Simulation summary

With r²SCAN, we obtain for Tl2InTaS5 in P21 a density ρ of 6.53 g/cc, a signed distance to the hull of all other phases (positive above) of 42 meV/atom, an E_coh of 4.06 eV atom⁻¹ and a Fermi-level density of states of 0.16 per eV per atom.
With r²SCAN, we obtain for a (112̄0)-oriented CuCoO₂ delafossite surface (NSP calculation) a surface energy γ of 1.77 J/m2.